{"formula": "free-standing (112) slab of tetragonal (P42/nmc) ZrO2 with 16 cation layers", "case": "indexed on a 3.6 × 3.6 × 5.2 Å cell, bare", "xc": "r2SCAN+rVV10", "remark": "not checked against measurements", "average bond length in cation layer 7 from the surface (averaged over both surfaces) [Å]": 2.158, "average bond length in cation layer 8 from the surface (averaged over both surfaces) [Å]": 2.155}